Calculated properties

calcium-doped Hf₀.₅Zr₀.₅O₂ in the polar Pca2_1 phase, Ca on 3.12% of cation sites with compensating V_O on 1.56% of O sites, (001) film at -3% biaxial strain, one quasi-random Zr16Hf15CaO63 cell, lowest unconstrained path found for polarization reversal in 32 formula units by HSE06 on r2SCAN+rVV10 geometries => theoretical E_g (at the transition state) 5.33 eV
the reaction Ru(chd)(CO)* → Ru(CO)* + chd* on Ru(10-15), chd: 1,3-cyclohexadiene by r2SCAN+rVV10//rev-vdW-DF2 (remark: the same calculation in rev-vdW-DF2 missed its lab check) => forward barrier E_a,fwd, referenced to the adsorbed reactant 0.72 eV
W(110) with 0.9 Cl per nm² on its terrace, etch step *W + *Cl → WCl(g) (the W is an adatom, and takes Cl from the terrace), 1.13 nm² cell by transition-state theory on r2SCAN+rVV10 (remark: not checked against measurements; a higher saddle may lie on the way; the products lie above the transition state) => log10 k for crossing the barrier at 25 °C (k in s⁻¹) 3.0, log10 k for crossing the barrier at 250 °C (k in s⁻¹) 7.3, log10 k for crossing the barrier at 600 °C (k in s⁻¹) 9.7
OH-covered Cu₂O(100) (5.6 bridging OH per nm²), a model for native Cu oxide, reaction C2H3O2* + H2 → AcOH + H* at a full inhibitor layer of acetic acid (bound by AcOH + OH* → C2H3O2* + H2O; 5.6 per nm²), 1.43 nm² cell by r2SCAN+rVV10 (remark: this method missed its lab check on layers' densities and losses; a lower path may exist; the reference surface relaxed to a lower form) => activation barrier relative to the adsorbed state 0.74 eV, transition-state level, with the zero of energy at the separated reactants 0.69 eV
Mo(110) bearing 0.9 terrace O per nm², etch step *MoO + *O → MoO2(g) (the Mo is an adatom, and takes O from the terrace), 1.12 nm² cell by RPBE//r2SCAN+rVV10 (remark: not checked against measurements; a higher saddle may lie on the way; its electronic state is in doubt; other bonds change too; the open-shell product is less sure) => overall barrier height with desorption, max(E_j − E_i) for state j after state i 4.82 eV
pristine m-WO₃(001), ordered monolayer of the sulfonic acid C10H5F17O3S (R-SO3H → RSO3* + H*, R = 1H,1H,2H,2H-perfluorodecyl, H* on a surface anion), 1.84 molecules per nm², 1 per cell by rev-vdW-DF2 (remark: protons moved, so the layer isn't quite the equation's product) => count of tail torsion angles in the gauche state 0 per cell, ⟨N_bonds⟩ (molecule–surface) 1 per molecule, O(molecule)–W(surface) bond length 2.25 angstrom
amorphous indium zinc oxide with an atomic In:Zn ratio of 1:5, Zn atom (neighbours O at 1.86, 1.93 and 1.96 Å; nearest metal Zn at 2.85 Å; 3.99 Å from the defect) at interstitial H (charge +1; as a hydroxyl; nearest metals Zn at 2.3 Å, Zn at 2.4 Å, Zn at 2.4 Å, Zn at 2.5 Å and Zn at 2.9 Å) by r2SCAN ΔSCF (remark: not checked against measurements; a learned potential made the glass; includes a lasting rearrangement of the glass; without the cell's charged background, about 0.2 eV higher per unit of positive charge) => ΔBE(Zn 2p) relative to the Zn mean in the defect-free film 0.55 eV
c-indium sesquioxide, Ir-on-In substitution, on the 8a site with 6 O neighbours at a mean 2.18 Å by HSE06 (remark: a lower state may be missing) => highest thermodynamically stable charge state 3 e, lower limit of the stable charge states 0.00 e
amorphous SiO2 with 4.1 OH per nm², Mo(CO)6 adsorbed on a full inhibitor layer of butyltrihydroxysilane (bound by Si(nBu)(OH)3 + H* → SiC4H11O2* + H2O; 2.8 per nm²), less one molecule per cell,, 1.45 nm² cell, gas at 10 Pa by transition-state theory on rev-vdW-DF2//r2SCAN+rVV10 (remark: not checked against measurements; one patch of a glass that a learned potential made; the slab has a lower form; with estimated vibrations) => log₁₀ of the equilibrium fractional surface coverage of the undissociated molecule at 250 °C, reactions excluded -7.0
Fd-3m Si_(1−x)As_x with x = 1.56% (7.7×10²⁰ substitutional As atoms per cm³), periodic array of neutral dopants, at the undoped r2SCAN lattice by r²SCAN (remark: not checked against measurements) => SOC-induced change in E_F − E_CBM (undoped host, rigid-band approximation, same electron concentration) 0.000 eV
one Ne atom on free-standing pristine monolayer 1T-PtSe2 by transition-state theory on rev-vdW-DF2 on r2SCAN+rVV10 geometries (remark: not checked against measurements; bonds of the sheet break open; may not be converged; rough, by a factor of ten or more; no tunnelling) => log10 of the through-sheet barrier-crossing rate (s⁻¹ per pore, from the gas phase at 1 bar, 25 °C) -85.0, log10 of the through-sheet barrier-crossing rate (s⁻¹ per pore, from the gas phase at 1 bar, 400 °C) -34.1
AlH₃Br* → AlH₃* + Br* on the Al-terminated Al₃Ta(110) surface by RPBE//rev-vdW-DF2 (remark: this method puts whole depositions too far uphill) => surface reaction energy ΔE, each adsorbate in its own cell -0.13 eV